Simulation summary

1. tantalum selenide TaSe₂ (P6₃/mmc, No. 194), +1.5% (0001) biaxial strain, out-of-plane dimension fixed: PBE electronic DOS in a window of about ±0.2 eV centered on the Fermi energy 0.824 states/eV per atom
2. zinc-blende TaN: r2SCAN electronic DOS in a window of about ±0.2 eV centered on the Fermi energy 0.597 states/eV per atom, ⟨vF⟩ 3.937 10⁵ m/s
3. LiBa3N (P63/mmc): optB88-vdW electronic DOS in a window of about ±0.2 eV centered on the Fermi energy 0.676 states/eV per atom
4. scandium vanadium chloride ScVCl₆ (P3̄1m, No. 162): LDA electronic DOS in a window of about ±0.2 eV centered on the Fermi energy 0.771 states/eV per atom, spin polarisation of the electronic states near the Fermi level 99.98 %, largest local magnetic moment (spin contribution) 1.685 Bohr magnetons
5. YMnSe3 (P63/mmc): PBE (remark: doubtful) electronic DOS in a window of about ±0.2 eV centered on the Fermi energy 0.214 states/eV per atom, spin polarisation of the electronic states near the Fermi level 85.70 %, largest local magnetic moment (spin contribution) 3.666 Bohr magnetons
6. ZrTi₂Si₂Ge (Cmmm, No. 65): rSCAN electronic DOS in a window of about ±0.2 eV centered on the Fermi energy 0.501 states/eV per atom
7. VSi2 (I4/mmm): PBEsol electronic DOS in a window of about ±0.2 eV centered on the Fermi energy 0.404 states/eV per atom
8. Pt-Ni compound PtNi₃ (Pmmm, No. 47), uniaxial [010] strain of +0.8%: LDA electronic DOS in a window of about ±0.2 eV centered on the Fermi energy 1.680 states/eV per atom, spin polarisation of the electronic states near the Fermi level -63.18 %, largest local magnetic moment (spin contribution) 0.667 Bohr magnetons
9. copper gallium telluride CuGaTe₂ (I4₁/amd, No. 141): r2SCAN electronic DOS in a window of about ±0.2 eV centered on the Fermi energy 0.516 states/eV per atom, ΔE relative to I4̄2d 256.5 meV atom⁻¹
10. Ta-Rh-Ir-Co compound TaRhIrCo (Pmmm, No. 47): r2SCAN electronic DOS in a window of about ±0.2 eV centered on the Fermi energy 0.524 states/eV per atom, ⟨vF⟩ 4.373 10⁵ m/s
11. Cu2NF (P-4m2): SCAN electronic DOS in a window of about ±0.2 eV centered on the Fermi energy 0.328 states/eV per atom, ⟨vF⟩ 3.520 10⁵ m/s
12. cobalt niobium selenide CoNbSe₄ (P6̄m2, No. 187), (0001) in-plane biaxial strain of -1.5%: LDA electronic DOS in a window of about ±0.2 eV centered on the Fermi energy 0.728 states/eV per atom
13. rutile-type WO₂: PBE electronic DOS in a window of about ±0.2 eV centered on the Fermi energy 0.265 states/eV per atom, VRH shear modulus G 153.3 GPa, polycrystalline Young's modulus (Hill) 391.2 GPa, elastic stiffness constant C11 432.1 GPa, elastic stiffness constant C12 317.8 GPa, elastic stiffness constant C13 154.7 GPa
14. SbTaAs2Cl2 (P3m1), at 8 GPa: PBE+D3(BJ) electronic DOS in a window of about ±0.2 eV centered on the Fermi energy 0.517 states/eV per atom
15. HfGeSi (Fdd2, No. 43): r2SCAN+SOC electronic DOS in a window of about ±0.2 eV centered on the Fermi energy 0.284 states/eV per atom
16. CeRuPO (P4/nmm): LDA (remark: doubtful: the average over energy may be far from the value at the Fermi level itself, and can even change the other way) electronic DOS in a window of about ±0.2 eV centered on the Fermi energy 1.131 states/eV per atom, spin polarisation of the electronic states near the Fermi level 49.85 %